## dissociative attachment process e + PbCl₃ → Cl⁻ + PbCl₂ in the gas phase
B2GP-PLYP-D3(BJ)//ωB97X-D3(BJ) results
remark: not checked against measurements
0 K thermochemical threshold energy: -2.52 eV

## the gas-phase dissociative electron attachment e⁻ + GaMe(OtBu) → GaMe + OtBu⁻
B2GP-PLYP-D3(BJ)//ωB97X-D3(BJ) results
remark: not checked against measurements
0 K thermochemical threshold energy: 0.69 eV

## the gas-phase dissociative electron attachment e⁻ + [TaCl5]2 → TaCl5⁻ + TaCl5
B2GP-PLYP-D3(BJ)//ωB97X-D3(BJ) results
remark: not checked against measurements
0 K thermochemical threshold energy: -1.45 eV

## the gas-phase dissociative electron attachment e⁻ + Ni(CO)3(PF3) → Ni(CO)3 + PF3⁻
B2GP-PLYP-D3(BJ)//ωB97X-D3(BJ) results
remark: not checked against measurements
0 K thermochemical threshold energy: 1.94 eV

## gas-phase dissociative ionization e⁻ + Ru(allyl)I → Ru(allyl) + I⁺ + 2 e⁻
CCSD(T)//ωB97X-D3(BJ) results
remark: not checked against measurements; includes a large, rough spin-orbit shift
0 K thermochemical threshold energy: 13.25 eV

## gas-phase ion-pair formation e⁻ + AcOMe → CH3C(O)OCH2⁺ + H⁻ + e⁻, parent molecule: methyl acetate
B2GP-PLYP-D3(BJ)//ωB97X-D3(BJ) results
remark: not checked against measurements
0 K thermochemical threshold energy: 10.72 eV

## gas-phase dissociative electron attachment e⁻ + AlCl2(OMe) → AlCl(OMe) + Cl⁻
ωB97M-V//ωB97X-D3(BJ) results
remark: not checked against measurements
0 K thermochemical threshold energy: 1.52 eV

## gas-phase dissociative ionization e⁻ + MoO(OMe) → Mo(OMe)⁺ + O + 2 e⁻
r2SCAN-D4//ωB97X-D3(BJ) results
remark: not checked against measurements
0 K thermochemical threshold energy: 13.96 eV

## the gas-phase dissociative ionization e⁻ + AlMe2Et → AlMe2⁺ + C2H5 + 2 e⁻
PBE0-D3(BJ)//ωB97X-D3(BJ) results
remark: not checked against measurements
0 K thermochemical threshold energy: 9.30 eV

## dissociative attachment process e + CaI₂ → I⁻ + CaI in the gas phase
PBE0-D3(BJ)//ωB97X-D3(BJ) results
remark: not checked against measurements
0 K thermochemical threshold energy: 0.67 eV

## the gas-phase ion-pair formation e⁻ + GaMe(OH2) → Ga(OH2)⁺ + CH3⁻ + e⁻
PBE0-D3(BJ)//ωB97X-D3(BJ) results
remark: not checked against measurements
0 K thermochemical threshold energy: 7.84 eV

## the gas-phase dissociative electron attachment e⁻ + AsH2(NEt2) → AsH2 + NEt2⁻
PBE0-D3(BJ)//ωB97X-D3(BJ) results
remark: not checked against measurements
0 K thermochemical threshold energy: 1.53 eV

## gas-phase ion-pair dissociation e⁻ + InCl₂I → InCl₂⁺ + I⁻ + e⁻
PBE0-D3(BJ)//ωB97X-D3(BJ) results
remark: not checked against measurements
0 K thermochemical threshold energy: 7.77 eV

## gas-phase dissociative electron attachment e⁻ + Si(NMe2)(OH) → Si(OH) + NMe2⁻
r2SCAN-D4//ωB97X-D3(BJ) results
remark: not checked against measurements
0 K thermochemical threshold energy: 3.38 eV

## gas-phase dissociative electron attachment e⁻ + SH(NMe2) → S(NMe2) + H⁻
CCSD(T)//ωB97X-D3(BJ) results
remark: not checked against measurements
0 K thermochemical threshold energy: 2.23 eV

## gas-phase dissociative ionization e⁻ + iPr-fmd → (CH3)2CHNCHN + iPr⁺ + 2 e⁻, parent molecule: the neutral radical of the N,N'-diisopropylformamidinato ligand
r2SCAN-D4//ωB97X-D3(BJ) results
remark: not checked against measurements
0 K thermochemical threshold energy: 10.39 eV

## gas-phase electron-impact dissociative ionization e + AlBr₂I → AlBr₂⁺ + I + 2e
CCSD(T)//ωB97X-D3(BJ) results
remark: not checked against measurements
0 K thermochemical threshold energy: 10.92 eV

## gas-phase dissociative ionization e⁻ + AlH(SMe) → AlH + SMe⁺ + 2 e⁻
PBE0-D3(BJ)//ωB97X-D3(BJ) results
remark: not checked against measurements
0 K thermochemical threshold energy: 11.63 eV

## gas-phase dissociative electron attachment e⁻ + W(NtBu)2(NMe2) → W(NtBu)2⁻ + NMe2
ωB97M-V//ωB97X-D3(BJ) results
remark: not checked against measurements
0 K thermochemical threshold energy: 2.60 eV

## the gas-phase dissociative ionization e⁻ + TaO(OMe) → Ta(OMe) + O⁺ + 2 e⁻
PBE0-D3(BJ)//ωB97X-D3(BJ) results
remark: not checked against measurements
0 K thermochemical threshold energy: 21.90 eV

## the gas-phase dissociative electron attachment e⁻ + RuEt(CO) → Ru(CO)⁻ + C2H5
ωB97M-V//ωB97X-D3(BJ) results
remark: not checked against measurements
0 K thermochemical threshold energy: 1.50 eV

## the gas-phase ion-pair formation e⁻ + GeH2Me2 → GeHMe2⁺ + H⁻ + e⁻
CCSD(T)//ωB97X-D3(BJ) results
remark: not checked against measurements
0 K thermochemical threshold energy: 9.71 eV

## gas-phase ion-pair formation e⁻ + GaH2(SiMe3) → GaH(SiMe3)⁺ + H⁻ + e⁻
PBE0-D3(BJ)//ωB97X-D3(BJ) results
remark: not checked against measurements
0 K thermochemical threshold energy: 8.43 eV

## the gas-phase dissociative ionization e⁻ + GeCl2(PMe3) → GeCl2 + PMe3⁺ + 2 e⁻
r2SCAN-D4//ωB97X-D3(BJ) results
remark: not checked against measurements
0 K thermochemical threshold energy: 8.73 eV

## gas-phase electron-impact dissociative ionization (SiH₃)₂O + e⁻ → SiH₃O⁺ (rearranged) + SiH₃ + 2e⁻
ωB97M-V//ωB97X-D3(BJ) results
remark: not checked against measurements
0 K thermochemical threshold energy: 11.61 eV

## electron-induced heterolytic dissociation GeCl₄(NH₃) → GeCl₄⁻ + NH₃⁺ in the gas phase
ωB97M-V//ωB97X-D3(BJ) results
remark: not checked against measurements
0 K thermochemical threshold energy: 8.33 eV

## the gas-phase ion-pair formation e⁻ + AlMe2(Me-amd) → AlMe(Me-amd)⁺ + CH3⁻ + e⁻, Me-amd: N,N'-dimethylacetamidinato
PBE0-D3(BJ)//ωB97X-D3(BJ) results
remark: not checked against measurements
0 K thermochemical threshold energy: 8.55 eV

## the gas-phase dissociative ionization e⁻ + AlH2(OSiMe3) → AlH2⁺ + OSiMe3 + 2 e⁻
B2GP-PLYP-D3(BJ)//ωB97X-D3(BJ) results
remark: not checked against measurements
0 K thermochemical threshold energy: 12.92 eV

## gas-phase electron-impact dissociative ionization e + SiH₂Br → SiHBr⁺ + H + 2e
CCSD(T)//ωB97X-D3(BJ) results
remark: not checked against measurements
0 K thermochemical threshold energy: 11.51 eV

## the gas-phase ion-pair formation e⁻ + ReO(NH2) → ReO⁺ + NH2⁻ + e⁻
r2SCAN-D4//ωB97X-D3(BJ) results
remark: not checked against measurements; a ground state's spin is unsure
0 K thermochemical threshold energy: 12.09 eV

## the gas-phase dissociative ionization e⁻ + P(OEt)3 → P(OEt)2 + OEt⁺ (rearranged) + 2 e⁻
B2GP-PLYP-D3(BJ)//ωB97X-D3(BJ) results
remark: not checked against measurements
0 K thermochemical threshold energy: 10.19 eV

## gas-phase ion-pair dissociation e⁻ + BCl₂I → BClI⁺ + Cl⁻ + e⁻
B2GP-PLYP-D3(BJ)//ωB97X-D3(BJ) results
remark: not checked against measurements
0 K thermochemical threshold energy: 8.40 eV